GFN1-xTB (tight binding) predicts that rhombohedral ordered InP$_{0.75}$As$_{0.25}$ (R-3m) ((10-10) plane strained biaxially by -0.8%) has a strain energy of 0.825 meV atom⁻¹ and a mean biaxial stress (tension positive) of -0.905 GPa.
MEAM (force field) gives trigonal FeCoNi (P3m1) (+3.6% [0001]/[1-100] shear strain) a strain energy of 2.841 meV atom⁻¹ and a shear stress of 2.178 GPa.
CHGNet 0.3.0+D3(BJ) (machine-learned potential) predicts that PaOBr3 (C2/m) (+3.6% shear strain between [100] and [010]) has a strain energy of 0.181 meV atom⁻¹ and a shear stress of 0.056 GPa.
SevenNet-l3i5 (machine-learned potential) predicts that trigonal NbMoN$_{2}$ (P3m1) (+2.25% [1-100]/[0001] shear strain) has a strain energy of 1.656 meV atom⁻¹ and a shear stress of 2.186 GPa.
DFT-PBE gives triclinic Zr$_{2}$N$_{2}$O (P1) (under uniaxial strain of -4.5% in the [001] direction, other dimensions fixed) a strain energy of 22.04 meV atom⁻¹ and a uniaxial stress (tension positive) of -12.02 GPa.
CHGNet 0.3.0 (machine-learned potential) predicts that cubic SrLaFeTiO$_{6}$ (F-43m) (-0.75% [111] uniaxial strain) has a strain energy of -1.222 meV atom⁻¹ and a uniaxial stress (tension positive) of -1.758 GPa.
DFT-PBE gives orthorhombic YIn$_{3}$N$_{4}$ (Cmmm) ((100) plane strained biaxially by +1.5%, remaining dimensions unchanged) a strain energy of 6.689 meV atom⁻¹ and a mean biaxial stress (tension positive) of 5.335 GPa.
DFT-PBE predicts that a two-dimensional structure of WS$_{2}$ (tungsten(IV) sulfide) (in-plane strain: +0.5%, biaxial) has a strain energy of 0.848 meV atom⁻¹ and a mean in-plane stress (σ$_{xx}$ + σ$_{yy}$)/2 (negative in compression) of 0.862 N/m.
SevenNet-0 (machine-learned potential) predicts that SnSb7 (R3m) (-0.5% uniaxial strain along [11-20]) has a strain energy of 0.105 meV atom⁻¹ and a uniaxial stress (tension positive) of -0.206 GPa.
DFT-PBE predicts that orthorhombic CsAuSe (Cmcm) (+2.4% [100] uniaxial strain) has a strain energy of 1.755 meV atom⁻¹ and a uniaxial stress (tension positive) of 0.591 GPa.
SevenNet-0 (machine-learned potential) gives Cu2PbO2 (C2/c) (-2.25% biaxial strain in the (010) plane) a strain energy of 4.108 meV atom⁻¹ and a mean biaxial stress (tension positive) of -1.926 GPa.
PET-MAD-S 1.6+D3(BJ) (machine-learned potential) predicts that BiSbSeTe2 (C2/m) (+3% biaxial strain in the (100) plane, other dimensions held) has a strain energy of 12.85 meV atom⁻¹ and a mean biaxial stress (tension positive) of 1.939 GPa.
PET-OMAD-S+D3(BJ) (machine-learned potential) gives trigonal ZrPCl (P3m1) ((0001) plane strained biaxially by -2.4%) a strain energy of 10.21 meV atom⁻¹ and a mean biaxial stress (tension positive) of -3.218 GPa.
PET-OMat-S (machine-learned potential) gives a sheet of InS (+0.75% biaxial strain in its plane) a strain energy of 0.866 meV atom⁻¹ and a mean in-plane stress (σ$_{xx}$ + σ$_{yy}$)/2 (negative in compression) of 0.546 N/m.
GFN1-xTB (tight binding) predicts that GaAlP2 (R3m) (+3.6% biaxial strain in the (0001) plane) has a strain energy of 24.91 meV atom⁻¹ and a mean biaxial stress (tension positive) of 4.743 GPa.
DFT-PBE gives tetragonal ZrMnAuIn (P4mm) ((110) plane strained biaxially by +3%, remaining dimensions unchanged) (remark: doubtful) a strain energy of 19.51 meV atom⁻¹.